{"compound": "trigonal Se", "system": "-3.6% biaxial strain in the (10-10) plane", "experiment": "unstrained Se (grey (trigonal), P3121): band gap = 1.8 eV", "method": "HSE06@PBE", "calculated band gap [eV]": 0.93}
{"compound": "alpha-quartz SiO2", "space_group": "P3221", "system": "+1% biaxial strain in the (0001) plane", "experiment": "unstrained SiO2 (quartz, P3121): band gap = 9.0 eV (approximate)", "method": "HSE06 hybrid DFT", "calculated band gap [eV]": 7.63}
{"compound": "Ru₂Pt", "space_group": "I4/mmm", "method": "GGA-PBE", "calculated band gap [eV]": 0.00}
{"compound": "GaPdLiF₆", "space_group": "P3̄1c", "system": "+2% biaxial strain in the (0001) plane", "method": "r2SCAN meta-GGA", "calculated band gap [eV]": 0.00}